| compound | system | theory | remark | result |
|---|---|---|---|---|
| wurtzite Al0.75Sc0.25N with Zn on 4.17% of the cation sites and Hf on 4.17% of the cation sites | stress-free, one quasi-random Al32Sc12Hf2Zn2N48 cell, lowest unconstrained path found for polarization reversal in 48 formula units | HSE06 on r2SCAN+rVV10 geometries | not checked against measurements | energy barrier for polarization reversal 64.9 meV per formula unit |
| wurtzite GaN with Li on 4.17% of the cation sites and Hf on 8.33% of the cation sites | stress-free, one quasi-random Ga42Hf4Li2N48 cell, uniform polarization reversal through the layered hexagonal structure | DFT-LDA | not checked against measurements | energy barrier for polarization reversal 359.1 meV per formula unit; E$_{reversed}$ − E$_{initial}$ (dopants fixed in place) -0.5 meV per formula unit; spontaneous polarization P$_s$ (half the switched charge along c) 132.0 μC/cm² |